First-principles data

1. Nb5Se4 (niobium selenide) (I4/m), Mo_Nb (7-fold site), substitution level 1/15: LDA density of states N(E) averaged over approximately EF ± 0.4 eV 0.598 states/eV per atom
2. AgAuBr3Cl3Cs2 (Fmm2): LDA (remark: doubtful: it includes the strain energy of another functional's geometry) E_form -1.21 eV atom⁻¹
3. NbRh2Al intermetallic (P4/mmm), (110) face, 4.1 Å thin film: HSE06 (remark: doubtful: it includes the strain energy of another functional's geometry) surface energy 2.53 J m-2
4. ordered In0.125Ga0.625Al0.25P (Pm), neutral In_Ga (site 4 of 5), 32-atom host supercell, chemical potentials taken from the elemental phases: PBEsol defect formation enthalpy ΔHf 0.58 eV
5. Sr2Rh4CuSb3 (strontium rhodium copper antimonide) (P-4m2), neutral V_Rh (site 3 of 3), simulation box of 30 atoms: HSE06 density of states N(E) averaged over approximately EF ± 0.4 eV 0.477 states/eV per atom
6. ZrSHBr (R3m): r2SCAN+D3(BJ) E_form -1.51 eV atom⁻¹
7. PSe3Sr (P21/c): HSE12 theoretical Eg 3.42 eV
8. ordered Cd0.75Zn0.25S0.75Se0.25 (Amm2), Hg_Cd (next to 2 S and 2 Se), substitution level 1/12: HSE06 substitution energy 1.01 eV
9. Mo2WPt6Cu2Ni (Amm2): r2SCAN average distance from Ni to its 12 nearest neighbors 2.689 Å
10. NpOS (P4/nmm), (100) face, 7.5 Å thin film: r2SCAN max. atomic spin moment ms 3.132 μ_B
11. ordered CsFeI0.5Br2.5 (Cm): r2SCAN highest Γ-point phonon frequency of the simulation cell 246.6 cm^-1, max. atomic spin moment ms 3.473 μ_B
12. K2UO4 (I4/mmm): HSE06 theoretical Eg 3.98 eV
13. ordered RbCl0.8I0.2 (I4/mmm): SG4 mean clamped-ion dielectric constant 2.414, directionally averaged long-wavelength refractive index 1.554, optical anisotropy Δn (ne − no) -0.007
14. Sr2LaFeO6 (strontium lanthanum iron oxide) (Fm-3m): MACE-MPA-0 (machine-learned potential) (remark: not the ground state) Poisson's ratio νH in the Hill approximation 0.346, speed of sound (longitudinal, polycrystalline) 5.557 km s⁻¹, shear sound speed (polycrystalline) 2.693 km s⁻¹, Debye temperature from elastic constants 369.2 K
15. NiBi (Cmcm), (100) surface, 5.5 Å film: PET-OMat-S (machine-learned potential) surface energy 0.73 J m-2
16. rhombohedral barium bismuthate (R-3), Sr_Bi (site 2 of 2), substitution level 1/8: PBEsol substitution energy -2.89 eV
17. Hf3CoSi3 (hafnium cobalt silicide) (C2/m), Ge_Si (next to 3 Co, 5 Hf and 1 Si), substitution level 1/18: r2SCAN a 9.813 Å, unit-cell parameter b 3.815 Å, c-axis length 12.67 Å, average bond length at the dopant site (9 nearest neighbors) 2.597 Å, relative change in mean atomic volume 0.397 %
18. Hf3N (hafnium nitride) (P6322), neutral Ne_i, simulation box of 24 atoms: HSE06 (remark: doubtful: the average over energy may be far from the value at the Fermi level itself, and can even change the other way) density of states N(E) averaged over approximately EF ± 0.4 eV 0.290 states/eV per atom
19. As3MgRh6Si (P-6m2): r2SCAN density of states N(E) averaged over approximately EF ± 0.4 eV 0.433 states/eV per atom
20. Nb3MoRu intermetallic (C2/c), vanadium-on-Mo substitution, substitution level 1/6: PET-OMat-S (machine-learned potential) substitution energy 0.13 eV
21. Fe2Nb2O7 (C2/m), (010) surface, 4.0 Å film: HSE06 magnetization M 0.73 μ_B/atom
22. YFeC (yttrium iron carbide) (P42/mmc), neutral V_Y, simulation box of 24 atoms: LDA density of states N(E) averaged over approximately EF ± 0.4 eV 0.884 states/eV per atom, spin polarisation in the vicinity of the Fermi level -45.79 %, net μ_spin per cell 12.18 μ_B, max. atomic spin moment ms 2.099 μ_B
23. ordered Ba0.5Sr0.5Au2, (100) slab, film thickness ca. 7 Å, Miller–Bravais indices {11-20} in the hexagonal parent, Ni substitution at the outermost Au positions: vdW-DF-C09 magnetization M 0.18 μ_B/atom
24. BiGa2Sb (P-4m2), neutral Sb_Bi, 32-atom host supercell, chemical potentials taken from the elemental phases: SOGGA defect formation enthalpy ΔHf -0.34 eV
25. CaAgRhH6 (calcium silver rhodium hydride) (F-43m), neutral V_H, 72-atom host supercell, chemical potentials taken from the elemental phases: HSE06 (remark: doubtful: it includes the strain energy of another functional's geometry) defect formation enthalpy ΔHf 1.16 eV
26. K2AuAgO4 (Pm), Hg substituting for Ag, 1 in 4: MACE-MPA-0 (machine-learned potential) substitution energy 0.31 eV
27. ordered K0.5Li0.5CuCl2 (I222): LDA shear sound speed (polycrystalline) 1.555 km s⁻¹, Debye temperature from elastic constants 188.6 K
28. BeZnS2, (010) film, about 7 Å thick ({110} on the underlying cubic axes): PBEsol+D3(BJ) E_vac − E_VBM 6.34 eV
29. KNaZnO2 (potassium sodium zinc oxide) (C2/c), (110) face, 9.7 Å thin film: PBEsol E_vac − E_VBM 3.03 eV
30. YAl intermetallic (Pm-3m), (110) face, 5.0 Å thin film: HSE06 (remark: doubtful: it includes the strain energy of another functional's geometry) surface energy 1.12 J m-2
31. MgSnBi2 intermetallic (I-42d), (110) face, 9.5 Å thin film: PBEsol+D3(BJ) CBM depth below vacuum 4.11 eV
32. PdAgF4 (palladium silver fluoride) (C2/m), (100) face, 7.1 Å thin film: PBEsol+DMFT largest long-lived d-shell local moment in the paramagnetic state 1.603 μ_B, max. d-shell μ_inst 1.727 μ_B